compound; system; functional; remark; Ga 1s binding energy shift in the initial-state approximation, relative to the Ga mean in the pristine film [eV]; change in the atom's initial-state Ga 1s binding energy on introducing the defect [eV]
am-Ga2O3; "Ga atom (bonded to 4 O; 3.11 Å from the defect) at interstitial H (charge +1; as a hydroxyl; nearest metals Ga at 2.4 Å, Ga at 2.7 Å, Ga at 3.1 Å, Ga at 3.3 Å and Ga at 3.3 Å)"; r2SCAN; "not checked against measurements; a learned potential made the glass; without the cell's charged background, about 0.2 eV higher per unit of positive charge; with the core hole its sign may differ"; -0.14; 0.09
amorphous mixed oxide of indium, gallium and zinc in the atomic proportions 2:3:1; "Ga atom (bonded to 4 O; 3.41 Å from the defect) at an O vacancy holding one H (charge +1; as H on metal; the missing O was bonded to 1 In and 2 Ga; nearest metals Ga at 1.8 Å, In at 2.2 Å, Ga at 2.5 Å, Ga at 3.4 Å and Ga at 3.8 Å)"; r2SCAN; "not checked against measurements; a learned potential made the glass; without the cell's charged background, about 0.2 eV higher per unit of positive charge; with the core hole its sign may differ"; -0.09; -0.21